| crystal | space group | case | theory | remark | result |
|---|---|---|---|---|---|
| hexagonal Si2TaTi | P-6m2 | (010) face, 8.7 Å film | PBEsol | - | density of electronic states g(E) within roughly 0.2 eV on either side of the Fermi level 0.705 states/eV per atom |
| tetragonal O2Ru | I41/amd | (110) face, 5.4 Å film | PW91 | - | density of electronic states g(E) within roughly 0.2 eV on either side of the Fermi level 1.091 states/eV per atom |
| rock-salt HfN | Fm-3m | - | r2SCAN | - | density of electronic states g(E) within roughly 0.2 eV on either side of the Fermi level 0.298 states/eV per atom; avg. Fermi velocity vF 11.13 10⁵ m/s |
| Ag | - | (001) face, 12.4 Å film | SCC-DFTB (tight binding) | - | density of electronic states g(E) within roughly 0.2 eV on either side of the Fermi level 0.326 states/eV per atom |
| alpha-MoSi2 | I4/mmm | (001) surface, 7.8 Å film | rVV10 | - | density of electronic states g(E) within roughly 0.2 eV on either side of the Fermi level 0.471 states/eV per atom |
| tetragonal Pd4Se | P-421c | (001) face, 8.5 Å film | r2SCAN | - | density of electronic states g(E) within roughly 0.2 eV on either side of the Fermi level 0.662 states/eV per atom |
| Bi2Te3-type In2Te3 | R-3m | sheet, 3 layers | PBE+D3(BJ) | doubtful | density of electronic states g(E) within roughly 0.2 eV on either side of the Fermi level 0.326 states/eV per atom |
| Sr2Pt2Cd | Immm | (100) surface, 6.8 Å film | LDA | - | density of electronic states g(E) within roughly 0.2 eV on either side of the Fermi level 0.367 states/eV per atom |
| CsMn2P2 | I4/mmm | (101) surface, 11.1 Å film | PBE | - | density of electronic states g(E) within roughly 0.2 eV on either side of the Fermi level 0.564 states/eV per atom; spin polarization around the Fermi energy -47.94 %; maximum atom-resolved spin moment 2.933 μ_B |
| cubic Sn3Y | Pm-3m | (111) face, 13.3 Å film | r2SCAN+rVV10 | doubtful | density of electronic states g(E) within roughly 0.2 eV on either side of the Fermi level 0.426 states/eV per atom |
| orthorhombic Hf2N3Ti | Immm | (001) face, 18.7 Å film | PBEsol | - | density of electronic states g(E) within roughly 0.2 eV on either side of the Fermi level 0.481 states/eV per atom |
| ζ-C3Nb4 | - | - | PBE | - | density of electronic states g(E) within roughly 0.2 eV on either side of the Fermi level 0.384 states/eV per atom |
| CoTi | Pm-3m | (110) surface, 12.5 Å film | LDA | doubtful | density of electronic states g(E) within roughly 0.2 eV on either side of the Fermi level 0.939 states/eV per atom |
| bcc In | - | (110) face, 8.1 Å film | PBE | doubtful | density of electronic states g(E) within roughly 0.2 eV on either side of the Fermi level 0.544 states/eV per atom |
| La3Y | P63/mmc | - | optB86b-vdW | - | density of electronic states g(E) within roughly 0.2 eV on either side of the Fermi level 1.825 states/eV per atom |
| trigonal Al2Zn | P-3m1 | (10-10) face, 9.7 Å film | PBEsol | - | density of electronic states g(E) within roughly 0.2 eV on either side of the Fermi level 0.370 states/eV per atom |
| tetragonal WSi2 | I4/mmm | - | PBE | - | density of electronic states g(E) within roughly 0.2 eV on either side of the Fermi level 0.089 states/eV per atom |
| AuSn2Sb2 | Aea2 | (100) surface, 13.1 Å film | r2SCAN+SOC | - | density of electronic states g(E) within roughly 0.2 eV on either side of the Fermi level 0.331 states/eV per atom |
| L10 FeNi | P4/mmm | (110) face, 8.7 Å film | PBE | - | density of electronic states g(E) within roughly 0.2 eV on either side of the Fermi level 0.852 states/eV per atom; maximum atom-resolved spin moment 3.050 μ_B |
| monoclinic Ga4Ru3 | C2/m | - | r2SCAN | - | density of electronic states g(E) within roughly 0.2 eV on either side of the Fermi level 0.698 states/eV per atom |
| rhombohedral CHf2N | R-3m | (11-20) face, 4.8 Å film | PBEsol | - | density of electronic states g(E) within roughly 0.2 eV on either side of the Fermi level 0.512 states/eV per atom |
| rock-salt SSc | Fm-3m | (110) face, 9.1 Å film | r2SCAN | - | density of electronic states g(E) within roughly 0.2 eV on either side of the Fermi level 0.698 states/eV per atom |
| cubic AlZr3 | Pm-3m | (111) face, 10.0 Å film | r2SCAN | - | density of electronic states g(E) within roughly 0.2 eV on either side of the Fermi level 1.405 states/eV per atom |
| monoclinic AgAl3 | C2/m | (001) face, 4.8 Å film | LDA | - | density of electronic states g(E) within roughly 0.2 eV on either side of the Fermi level 0.371 states/eV per atom |